## In2AlN3 [P3m1], neutral vacancy on the In sublattice (site 2 of 2), 24-atom supercell, referenced to the pure elements
PBE results
remark: doubtful: it includes the strain energy of another functional's geometry
E_form: 5.50 eV